Simulation summary

GaAl7V24O72 (space group P-1) | HSE06 | calculated band gap: 3.89 eV
rhombohedral MgTiN₂ (space group R-3m, No. 166) | a search for surface states (r2SCAN) | calculated Eg(surface, semilocal): 0.64 eV